HfSn2SiO8 (Immm); DFT (PBEsol); heat of formation: -2.34 eV per atom
monoclinic AuZn (P2₁/m); DFT (PBEsol); heat of formation: -0.22 eV per atom; vs measured: AuZn (Pm-3m): formation enthalpy -46.1 kJ/mol (298 K)
Mn2P (I4/mcm); DFT (r2SCAN); heat of formation: -0.01 eV per atom
rutile tantalum(IV) oxide (P4₂/mnm); hybrid DFT (HSE06); heat of formation: -2.64 eV per atom
orthorhombic Co₄Pd₃Ir (Immm); MACE-MPA-0 (machine-learned potential); heat of formation: 0.12 eV per atom
tetragonal MoRu₈ (I4/mmm); LAK (remark: doubtful: it includes the strain energy of another functional's geometry); heat of formation: 0.13 eV per atom
cubic Co₈Mn₃AlGa₄ (Pm3̄m); hybrid DFT (HSE06) (remark: doubtful: it includes the strain energy of another functional's geometry); heat of formation: -0.15 eV per atom
monoclinic La₂PdPtIn₂N₂ (P2₁/m); PET-OMat-S (machine-learned potential); heat of formation: -0.77 eV per atom